formula	space group	experiment	theory	result
LiTl₂ScCl₆	R3̄	-	HSE06	theoretical lowest direct bandgap 5.05 eV
RbKGe₂I₆	P2₁	-	HSE06	theoretical lowest direct bandgap 3.20 eV
half-Heusler YNiBi	-	-	HSE06	theoretical lowest direct bandgap 1.24 eV
Li₂GeTe₃	Imm2	-	HSE06	theoretical lowest direct bandgap 0.72 eV; calculated density 4.31 g cm⁻³; signed distance to the hull of all other phases (positive above) 27 meV atom⁻¹
GaSiP	Cm	-	HSE06	theoretical lowest direct bandgap 0.41 eV; calculated density 3.51 g cm⁻³
LaInOI2	P4/nmm	-	HSE06	theoretical lowest direct bandgap 2.25 eV
NaTa(BO3)2	R-3	-	r2SCAN	theoretical lowest direct bandgap 4.83 eV
AlGeF₅	P2₁	-	HSE06	theoretical lowest direct bandgap 6.31 eV
smithsonite (ZnCO₃)	R3̄c	density = 4.4 g/cm³ (smithsonite)	HSE06	theoretical lowest direct bandgap 6.82 eV; calculated density 4.40 g cm⁻³
rocksalt MgS	Fm3̄m	-	r2SCAN	theoretical lowest direct bandgap 4.62 eV
Li5NCl2	P-3m1	-	r2SCAN	theoretical lowest direct bandgap 2.64 eV
Ba₃AgCuO₅	C2/c	-	HSE06	theoretical lowest direct bandgap 1.61 eV